DFT results

DFT-r2SCAN gives Zr2VAl3 [P4/mmm] a K$_{0}$ of 110 GPa.
DFT-r2SCAN gives CuZn2GaTe4 [I-4] a K$_{0}$ of 52 GPa.
DFT-r2SCAN gives AlCu$_{9}$ [Pmma] a K$_{0}$ of 157 GPa.
DFT-r2SCAN gives Mo$_{16}$W$_{3}$TaN$_{10}$ [Imm2] a K$_{0}$ of 303 GPa.
DFT-r2SCAN predicts that AlHf$_{3}$ [I4/mmm] has a K$_{0}$ of 109 GPa.
DFT-PBEsol gives ZnMo$_{2}$N [P6$_{3}$/mmc] a K$_{0}$ of 201 GPa.
DFT (LDA) gives In2Ti8N7 [P-6m2] a K$_{0}$ of 225 GPa.
DFT-r2SCAN gives CoRhGe2 [P21/m] a K$_{0}$ of 158 GPa.
r²SCAN+rVV10 gives PbBa$_{2}$Ge$_{2}$O$_{7}$ [P$\bar{1}$] a K$_{0}$ of 61 GPa.
DFT-r2SCAN gives BiZn2O2(PO4) [Pnma] a K$_{0}$ of 113 GPa.
DFT-r2SCAN predicts that Ir10Cu4Au16Be10Al5 [I4/m] has a K$_{0}$ of 184 GPa.
DFT-r2SCAN predicts that HfRaN$_{2}$ [Pbca] has a K$_{0}$ of 76 GPa.
DFT-r2SCAN gives La2Ac2AlN3 [I4mm] a K$_{0}$ of 81 GPa.
DFT-r2SCAN gives Bi$_{2}$RhNiY$_{2}$ [P$\bar{4}$m2] a K$_{0}$ of 91 GPa.
r²SCAN+rVV10 predicts that HfCs$_{2}$I$_{4}$Br$_{2}$ [P4$_{2}$/mnm] has a K$_{0}$ of 14 GPa.
r²SCAN+rVV10 predicts that GeTeSe [I2$_{1}$2$_{1}$2$_{1}$] has a K$_{0}$ of 21 GPa.
DFT-r2SCAN gives RuSr$_{12}$Ge$_{3}$H$_{6}$O$_{4}$ [Im$\bar{3}$] a K$_{0}$ of 54 GPa.
DFT-r2SCAN gives W$_{3}$TaC$_{3}$ [Pm$\bar{3}$m] a K$_{0}$ of 356 GPa.
DFT-r2SCAN predicts that TiC [P63/mmc] has a K$_{0}$ of 256 GPa. Experimentally, TiC (Fm-3m) has a bulk modulus of 247 GPa (initial value from lattice parameter compression, shock-based marker pressure scale, high-pressure X-ray diffraction).
r²SCAN+U predicts that TiNi$_{2}$Si$_{2}$O$_{8}$ [P2$_{1}$/c] has a K$_{0}$ of 118 GPa.
DFT-r2SCAN predicts that Ba2Al9 [R-3c] has a K$_{0}$ of 50 GPa.
DFT-r2SCAN predicts that NiB$_{32}$As$_{32}$ [P$\bar{4}$3m] has a K$_{0}$ of 140 GPa.
r²SCAN+rVV10 gives lutetium oxyselenide [P6$_{3}$/mmc] a K$_{0}$ of 132 GPa.
DFT-r2SCAN predicts that barium indium oxide [Pbam] has a K$_{0}$ of 100 GPa.